Computed values

Compound; Space group; Case; Method; Result
CaCo4In6 (001); I-42m, #121; 9.5-Å-thick slab; HSE06; magnetic moment 0.56 Bohr magnetons per atom
NbRhAu; I4mm; (110) surface, 4.7 Å film; HISS; WF 4.76 eV